{"formula": "BaSn2Sb2", "sg": "I4/mmm", "xc": "r2SCAN+rVV10", "mean Bader charge (Ba) [e]": 1.32, "mean Bader charge (Sn) [e]": 0.06, "mean Bader charge (Sb) [e]": -0.72}
{"formula": "Hf2Ta2Ru", "sg": "I4/mmm", "xc": "r2SCAN", "mean Bader charge (Hf) [e]": 1.22, "mean Bader charge (Ta) [e]": -0.37, "mean Bader charge (Ru) [e]": -1.70}
{"formula": "InNb3O9", "sg": "P21", "xc": "r2SCAN", "mean Bader charge (In) [e]": 2.04, "mean Bader charge (Nb) [e]": 2.88, "mean Bader charge (O) [e]": -1.19}
{"formula": "Mg4CoSn", "sg": "Immm", "xc": "r2SCAN", "mean Bader charge (Mg) [e]": 1.44, "mean Bader charge (Co) [e]": -2.87, "mean Bader charge (Sn) [e]": -2.90}
{"formula": "TiMnRu2", "sg": "P4/mmm", "xc": "r2SCAN", "mean Bader charge (Ti) [e]": 1.47, "mean Bader charge (Mn) [e]": 0.62, "mean Bader charge (Ru) [e]": -1.04}
{"formula": "RaCaOsO6", "sg": "P312", "xc": "r2SCAN", "mean Bader charge (Ra) [e]": 1.75, "mean Bader charge (Ca) [e]": 1.60, "mean Bader charge (Os) [e]": 2.99, "mean Bader charge (O) [e]": -1.06}
{"formula": "KHgMnCl5", "sg": "C2/c", "xc": "r2SCAN+U+rVV10", "mean Bader charge (K) [e]": 0.88, "mean Bader charge (Hg) [e]": 0.97, "mean Bader charge (Mn) [e]": 1.41, "mean Bader charge (Cl) [e]": -0.65}
{"formula": "Nb2CBi2", "sg": "R-3m", "xc": "r2SCAN+rVV10", "mean Bader charge (Nb) [e]": 1.29, "mean Bader charge (C) [e]": -1.90, "mean Bader charge (Bi) [e]": -0.33}
{"formula": "K8BaTe6", "sg": "I-42m", "xc": "r2SCAN+rVV10", "mean Bader charge (K) [e]": 0.78, "mean Bader charge (Ba) [e]": 1.35, "mean Bader charge (Te) [e]": -1.26}
{"formula": "C8H6BrN3S", "sg": "P21/c", "xc": "r2SCAN+rVV10", "mean Bader charge (C) [e]": 0.19, "mean Bader charge (H) [e]": 0.21, "mean Bader charge (N) [e]": -0.97, "mean Bader charge (S) [e]": 0.24, "mean Bader charge (Br) [e]": -0.10}
{"formula": "ThIrSi3", "sg": "I4mm", "xc": "r2SCAN", "mean Bader charge (Th) [e]": 1.87, "mean Bader charge (Ir) [e]": -2.35, "mean Bader charge (Si) [e]": 0.16}
{"formula": "Ba3Au2Si4", "sg": "C2/m", "xc": "r2SCAN", "mean Bader charge (Ba) [e]": 1.28, "mean Bader charge (Au) [e]": -1.18, "mean Bader charge (Si) [e]": -0.37}